At the rev-vdW-DF2 with spin-orbit coupling level, a 6-layer stack of WS2 in AbA BcB AbA BcB CaC AbA stacking (sites lettered from the bottom, anions in capitals) (remark: not checked against measurements) shows an average electrostatic potential at the atoms of layer 2 relative to those of layer 1 (layers numbered from the bottom) of -50.7 mV, an average electrostatic potential at the atoms of layer 3 relative to those of layer 2 (layers numbered from the bottom) of 59.3 mV, an average electrostatic potential at the atoms of layer 4 relative to those of layer 3 (layers numbered from the bottom) of -60.2 mV, an average electrostatic potential at the atoms of layer 5 relative to those of layer 4 (layers numbered from the bottom) of -60.8 mV and an average electrostatic potential at the atoms of layer 6 relative to those of layer 5 (layers numbered from the bottom) of -68.5 mV. According to rev-vdW-DF2, a 5-layer stack of InSe in AbbA CaaC BccB CaaC AbbA stacking (sites lettered from the bottom, anions in capitals) (remark: not checked against measurements) has an average electrostatic potential at the atoms of layer 2 relative to those of layer 1 (layers numbered from the bottom) of 30.2 mV, an average electrostatic potential at the atoms of layer 3 relative to those of layer 2 (layers numbered from the bottom) of 12.6 mV, an average electrostatic potential at the atoms of layer 4 relative to those of layer 3 (layers numbered from the bottom) of -12.6 mV and an average electrostatic potential at the atoms of layer 5 relative to those of layer 4 (layers numbered from the bottom) of -30.3 mV. According to r²SCAN+rVV10, a 5-layer stack of H-MoTe2 in AbA BcB CaC BcB CaC stacking (stacking notation starts at the bottom, capitals mark anions) (remark: not checked against measurements) has an average electrostatic potential at the atoms of layer 2 relative to those of layer 1 (layers numbered from the bottom) of -45.4 mV, a net electron transfer from layer 1 to the overlying layer 2 of 1.45 ×10¹² cm⁻², an average electrostatic potential at the atoms of layer 3 relative to those of layer 2 (layers numbered from the bottom) of -50.5 mV, a net electron transfer from layer 2 to the overlying layer 3 of 1.58 ×10¹² cm⁻², an average electrostatic potential at the atoms of layer 4 relative to those of layer 3 (layers numbered from the bottom) of 47.9 mV and a net electron transfer from layer 3 to the overlying layer 4 of -1.58 ×10¹² cm⁻².